compound  symmetry  case  functional  remark  result  measured
GaSF  -  I substituting for S in a sheet, 1/12 substitution  r2SCAN+D4  -  calculated largest Eg near the Fermi energy 3.852 eV; calculated HOMO-LUMO gap 0.000 eV  -
Ba2MgO3  C2/c  -  RS-DDH  -  calculated largest Eg near the Fermi energy 5.993 eV; calculated HOMO-LUMO gap 5.993 eV  -
Cu2SnCl6  -  neutral missing Sn atom in a sheet, 36 atoms per supercell  HSE12s  doubtful  calculated largest Eg near the Fermi energy 1.077 eV  -
MgCd2Te3  P21  neutral missing Cd atom (site 1 of 2), 24 atoms per supercell  PBE0  doubtful: the moment doesn't fit the electron count, so bands are partly filled on this k-mesh  calculated largest Eg near the Fermi energy 1.836 eV; calculated HOMO-LUMO gap 0.000 eV; M_tot per cell 0.500 μB; highest spin magnetic moment among all atomic sites 0.162 μB  -
ordered RbMg0.5Zn0.5F3  P4/mmm  neutral interstitial Mg, 30 atoms per supercell  HSE06 hybrid DFT  -  calculated largest Eg near the Fermi energy 4.926 eV; calculated HOMO-LUMO gap 4.926 eV  -
M-type gadolinium orthotantalate  -  Sn substituting for Ta, 1/4 substitution  HSE06 hybrid DFT  -  calculated largest Eg near the Fermi energy 4.843 eV; calculated HOMO-LUMO gap 0.131 eV; M_tot per cell 27 μB; highest spin magnetic moment among all atomic sites 6.938 μB  -
ordered Si0.5Ge0.5  P4122  P substituting for Si, 1/32 substitution  HSE06 hybrid DFT  -  calculated largest Eg near the Fermi energy 0.886 eV; calculated HOMO-LUMO gap 0.000 eV  Si0.5Ge0.5 (alloy, amorphous): optical gap = 1.43 eV (film, hydrogenated a-Si,Ge:H, about 50 at.% Ge, magnetron sputtered, Tauc plot)
ordered Cd0.6Zn0.4Se0.8Te0.2  R3m  -  HSE06 hybrid DFT  -  calculated largest Eg near the Fermi energy 0.730 eV; calculated HOMO-LUMO gap 0.730 eV  -
FrY2F7  Cmmm  neutral interstitial Y, 30 atoms per supercell  DD-RSH-CAM  -  calculated largest Eg near the Fermi energy 8.402 eV; calculated HOMO-LUMO gap 2.404 eV; M_tot per cell 1 μB; highest spin magnetic moment among all atomic sites 0.207 μB  -
β-trigermanium tetranitride  P63/m  Ni substituting for Ge, 1/18 substitution  HSE06 hybrid DFT  doubtful  calculated largest Eg near the Fermi energy 1.039 eV  -
Pb7S3Se3Te  Cm  neutral Te on the Pb site (site 3 of 7), 42 atoms per supercell  HSE06 hybrid DFT  -  calculated largest Eg near the Fermi energy 0.657 eV; calculated HOMO-LUMO gap 0.657 eV  -
hexagonal zinc monosulfide  -  Zr substituting for Zn, 1/18 substitution  r2SCAN meta-GGA  -  calculated largest Eg near the Fermi energy 2.530 eV; calculated HOMO-LUMO gap 0.100 eV  undoped ZnS (2H, P63mc): band gap = 3.91 eV (2 K, gap at Gamma)
KLaGeS4  P21  neutral S interstitial, 28-atom cell  HSE06 hybrid DFT  -  calculated largest Eg near the Fermi energy 3.452 eV; calculated HOMO-LUMO gap 3.452 eV  undoped KLaGeS4 (monoclinic, P21): band gap = 3.4 eV
Sn2BiTaO6  R3  -  rVV10  -  calculated largest Eg near the Fermi energy 2.189 eV; calculated HOMO-LUMO gap 2.189 eV  -
Sn6SiO8  F-43m  Mn substituting for Sn, 16.7% Mn-doped  r2SCAN0  -  calculated largest Eg near the Fermi energy 2.412 eV; calculated HOMO-LUMO gap 2.412 eV; M_tot per cell 5 μB; highest spin magnetic moment among all atomic sites 4.575 μB  -
Rb2PtTe2  C2/m  Li substituting for Pt, 1/7 substitution  HSE06 hybrid DFT  -  calculated largest Eg near the Fermi energy 1.309 eV; calculated HOMO-LUMO gap 0.360 eV; highest spin magnetic moment among all atomic sites 0.095 μB  -